compound, symmetry, case, theory, EA [eV]
marcasite-type nickel diselenide, No. 58, "(100) surface plane, half a layer of Ni termination above Se, from the bulk band edges", DFT-r2SCAN, 4.74
yttrium aluminum monoclinic, No. 14, "(20-1) surface plane, Y4Al2O9 termination above Y4Al2O9, from the bulk band edges", DFT-r2SCAN, 0.79
half-Heusler ScRhTe, -, "(111) surface plane, Te termination above Rh, from the bulk band edges", DFT-r2SCAN, 4.12
Sr2SiO3Cl2, No. 87, "(101) surface plane, Sr termination above OCl, from the bulk band edges", DFT-HSE06, 0.09
BaCoO2, No. 152, "(10-10) surface plane, half a layer of CoO termination above CoO, from the bulk band edges", DFT-HSE06, 1.89
Mg30CdZnO32, No. 123, "(100) surface plane, Mg6CdZnO8 termination above Mg8O8, from the bulk band edges", DFT-r2SCAN, 0.33
Cu2CdSiTe2S2, No. 5, "(100) surface plane, half a layer of Cu termination above Te, from the bulk band edges", DFT-HSE06, 3.46
MnGe(BO3)2, No. 148, "(0001) surface plane, half a layer of Mn termination above BO3, from the bulk band edges", DFT-HSE06, 0.33
AlCr5Se8, No. 216, "(111) surface plane, Cr termination above 4 Se, from the bulk band edges", DFT-r2SCAN, 5.94
silver monofluoride, No. 194, "(10-11) surface plane, half a layer of F termination above Ag, from the bulk band edges", DFT-HSE06, 5.80
Cs2RbFe(CN)6, No. 14, "(10-1) surface plane, N termination above C, N and N, from the bulk band edges", DFT-HSE06, 4.87
aluminium tantalate, No. 12, "(001) surface plane, 2 O termination above Al, from the bulk band edges", DFT-HSE06, 2.52
scheelite-type calcium molybdate, No. 88, "(101) surface plane, CaO termination above O, from the bulk band edges", DFT-r2SCAN, 2.56
Ag3Co(CN)6, P-31m, "(10-10) surface, ending in half a plane of Ag over 2 N, from the bulk band edges", DFT-r2SCAN, 3.21
ordered Hg0.25Zn0.75S, No. 31, "(110) surface plane, HgS termination above ZnS, from the bulk band edges", DFT-HSE06, 4.03
scheelite-type SrZnF4, -, "(101) surface plane, F termination above Zn, from the bulk band edges", DFT-r2SCAN, 2.80
Ba2HfSnO6, Fm-3m, "(110) surface, ending in half a plane of O over Ba2HfSnO2, from the bulk band edges", DFT-r2SCAN, 1.81
K2NaInSb2, No. 64, "(130) surface plane, K termination above Sb, K, NaIn, Sb, K and Sb, from the bulk band edges", r2SCAN+rVV10, 1.84
Sb2TeSe2, No. 166, "(01-18) surface plane, Se termination above Sb, from the bulk band edges", r2SCAN+rVV10, 4.31
behierite (tantalum borate), -, "(110) surface plane, 2 O termination above TaB, from the bulk band edges", DFT-r2SCAN, 4.54
Hg2BeTe3, No. 36, "(110) surface plane, Te termination above Hg, from the bulk band edges", r2SCAN+rVV10, 4.19
Cu2GaAlSe4, No. 82, "(110) surface plane, CuAlSe2 termination above CuGaSe2, from the bulk band edges", DFT-r2SCAN, 4.25
In4GeSb2Te, No. 121, "(001) surface plane, half a layer of Sb termination above 2 In, from the bulk band edges", r2SCAN+rVV10, 4.69
strontium yttrium niobate, No. 14, "(10-1) surface plane, O termination above O and O, from the bulk band edges", DFT-HSE06, 1.95